[GGA-PBEsol] Chevrel phase CaMo6S8, P substituting for S (next to 1 Ca and 3 Mo), on 1 of 16 sublattice sites: density of states N(E) averaged over approximately EF ± 0.4 eV = 0.545 states/eV per atom
[HSE] HfTi2In (P4/mmm, No. 123): density of states N(E) averaged over approximately EF ± 0.4 eV = 0.802 states/eV per atom
[SCAN+rVV10] Mg5Sn2 (C2/c, No. 15): density of states N(E) averaged over approximately EF ± 0.4 eV = 0.368 states/eV per atom
[MS0] YTiAu6 (Pmm2, No. 25), neutral Y vacancy defect, cell size N_atoms = 32: density of states N(E) averaged over approximately EF ± 0.4 eV = 0.513 states/eV per atom
[GGA-PBEsol] ScTi5N6 (C2/m, No. 12): density of states N(E) averaged over approximately EF ± 0.4 eV = 0.376 states/eV per atom
[r²SCAN] silver bismuth telluride (R-3m, No. 166), P substituting for Te, on 1 of 14 sublattice sites: density of states N(E) averaged over approximately EF ± 0.4 eV = 0.309 states/eV per atom
[r2SCAN+SOC] In3Al2N4As (Cm, No. 8), Pb substituting for Al (next to 1 N), on 1 of 6 sublattice sites: density of states N(E) averaged over approximately EF ± 0.4 eV = 0.106 states/eV per atom
[MVS] Ag8SbP2 (C2/m): density of states N(E) averaged over approximately EF ± 0.4 eV = 0.215 states/eV per atom
[LDA] PtPd3In4 (R-3m), neutral H interstitial, 32-atom cell: density of states N(E) averaged over approximately EF ± 0.4 eV = 0.351 states/eV per atom
[MS0] BaLaPd2Ga2 (P-3m1): density of states N(E) averaged over approximately EF ± 0.4 eV = 0.775 states/eV per atom
[r²SCAN] PtPd4AgAu3 (Imm2, No. 44): density of states N(E) averaged over approximately EF ± 0.4 eV = 0.762 states/eV per atom, alloy formation enthalpy from the I4/mmm parent compounds PtPd4Ag4 and PtPd4Au4 = -8.647 meV atom⁻¹
[HSE] Sc5S6 (C2/m, No. 12), Y substituting for Sc (site 3 of 3), on 1 of 15 sublattice sites: density of states N(E) averaged over approximately EF ± 0.4 eV = 0.321 states/eV per atom
[LDA] Fe4Co2PdNi (P4mm, No. 99), Ru substituting for Co (13-fold site), 25% Ru-doped: density of states N(E) averaged over approximately EF ± 0.4 eV = 1.240 states/eV per atom, spin polarization ratio near the Fermi energy = -6.30 %, M_tot per cell = 21.88 μ_B, maximum local spin moment = 2.702 μ_B
[LDA] B2 ruthenium monosilicide, Ca substituting for Ru, on 1 of 16 sublattice sites: density of states N(E) averaged over approximately EF ± 0.4 eV = 0.263 states/eV per atom
[TM] YScB4 (P6/mmm, No. 191), neutral Y antisite on the Sc site, cell size N_atoms = 24: density of states N(E) averaged over approximately EF ± 0.4 eV = 0.315 states/eV per atom
[SCAN] Si11C (P-4m2): density of states N(E) averaged over approximately EF ± 0.4 eV = 0.044 states/eV per atom
[r2SCAN+SOC] Ba3MgAg2 (P4/mmm), Au substituting for Ag, 1 in 8: density of states N(E) averaged over approximately EF ± 0.4 eV = 0.856 states/eV per atom
[GGA-PBEsol] WMoIr3Co3 (P-6m2, No. 187), neutral Co vacancy defect, cell size N_atoms = 24: density of states N(E) averaged over approximately EF ± 0.4 eV = 0.791 states/eV per atom, spin polarization ratio near the Fermi energy = -0.09 %, maximum local spin moment = 0.509 μ_B
[r2SCAN+rVV10] Ba2Pd6AuB (R-3m, No. 166), Co substituting for Pd, on 1 of 24 sublattice sites: density of states N(E) averaged over approximately EF ± 0.4 eV = 0.280 states/eV per atom, spin polarization ratio near the Fermi energy = -5.67 %, M_tot per cell = 1.785 μ_B, maximum local spin moment = 1.830 μ_B
[HSEsol] A15 Mo3Ir, Bi substituting for Mo, on 1 of 24 sublattice sites: density of states N(E) averaged over approximately EF ± 0.4 eV = 0.790 states/eV per atom
[optPBE-vdW] 1T-TiS2 (P-3m1): density of states N(E) averaged over approximately EF ± 0.4 eV = 0.230 states/eV per atom
[r²SCAN] Ti3RhCo8 (P2/m) (remark: doubtful: two programs disagree under PBEsol): density of states N(E) averaged over approximately EF ± 0.4 eV = 0.706 states/eV per atom, spin polarization ratio near the Fermi energy = -86.27 %
[r²SCAN] Nb15Rh (Pm-3m, No. 221): density of states N(E) averaged over approximately EF ± 0.4 eV = 1.121 states/eV per atom
[BEEF-vdW] aluminum (I4/mmm, No. 139), Bi on a lattice site, on 1 of 36 sublattice sites: density of states N(E) averaged over approximately EF ± 0.4 eV = 0.402 states/eV per atom